According to DFT (r2SCAN), polar orthorhombic Hf0.5Zr0.5O2 containing Si on 3.12% of cation sites and uncompensated V_O on 1.56% of O sites (stress-free, one quasi-random Zr16Hf15SiO63 cell) (remark: not checked against measurements) has an a of 5.274 Å, a lattice constant b of 5.042 Å and a c-axis lattice constant of 5.084 Å.

At the DFT (r2SCAN) level, Ti on Hf's site next to interstitial O in monoclinic HfO2 in P21/c (charge -2, on the O site with 3 Hf at 2.04 to 2.14 Å) shows a Bader charge of one O atom 4.2 Å from the defect center (higher value of the 2 types at that distance) of -1.23 e, a Bader partial charge q on one oxygen atom lying 4.5 Å from the defect center of -1.21 e, a Bader partial charge q on one hafnium atom lying 4.5 Å from the defect center of 2.65 e, a Bader partial charge q on one oxygen atom lying 5.3 Å from the defect center of -1.33 e and a Bader partial charge q on one oxygen atom lying 5.6 Å from the defect center of -1.33 e.